Computed values

Zr₂FeGe₂ (space group No. 127) by r2SCAN → absorption of a small sphere in water (400 to 700 nm) 13 μm²/μm³, absorption of a small sphere in water (700 to 1350 nm) 5.6 μm²/μm³
La₂Pd₆P₃ (space group No. 189) by r2SCAN → absorption of a small sphere in water (400 to 700 nm) 17 μm²/μm³, absorption of a small sphere in water (700 to 1350 nm) 5.9 μm²/μm³
TmCo₂B₂C (space group No. 139) by r2SCAN → absorption of a small sphere in water (400 to 700 nm) 17 μm²/μm³, absorption of a small sphere in water (700 to 1350 nm) 4.6 μm²/μm³
SrBe₁₃ (space group No. 226) by r2SCAN → absorption of a small sphere in water (400 to 700 nm) 17 μm²/μm³, absorption of a small sphere in water (700 to 1350 nm) 4.2 μm²/μm³
Ag₆Zn₅ (space group No. 12) by r2SCAN → absorption of a small sphere in water (400 to 700 nm) 13 μm²/μm³, absorption of a small sphere in water (700 to 1350 nm) 2.4 μm²/μm³
LaNiAgP₂ (space group No. 129) by r2SCAN → absorption of a small sphere in water (400 to 700 nm) 13 μm²/μm³, absorption of a small sphere in water (700 to 1350 nm) 6.6 μm²/μm³
MnCoGe (space group No. 189) by r2SCAN → absorption of a small sphere in water (400 to 700 nm) 12 μm²/μm³, absorption of a small sphere in water (700 to 1350 nm) 4.1 μm²/μm³
NbNiSe₅ (space group No. 63) by r²SCAN+rVV10 → absorption of a small sphere in water (400 to 700 nm) 17 μm²/μm³, absorption of a small sphere in water (700 to 1350 nm) 5.4 μm²/μm³
La4YAs5 (space group I4/m) by r²SCAN+rVV10 → absorption of a small sphere in water (400 to 700 nm) 10 μm²/μm³, absorption of a small sphere in water (700 to 1350 nm) 4.4 μm²/μm³
CaPt2In3 (space group Pn-3m) by r2SCAN → absorption of a small sphere in water (400 to 700 nm) 26 μm²/μm³, absorption of a small sphere in water (700 to 1350 nm) 3.3 μm²/μm³
Ti₂TaSn (space group No. 63) by r2SCAN → absorption of a small sphere in water (400 to 700 nm) 14 μm²/μm³, absorption of a small sphere in water (700 to 1350 nm) 5.0 μm²/μm³
Mg₂Ir₂In (space group No. 127) by r2SCAN → absorption of a small sphere in water (400 to 700 nm) 17 μm²/μm³, absorption of a small sphere in water (700 to 1350 nm) 3.8 μm²/μm³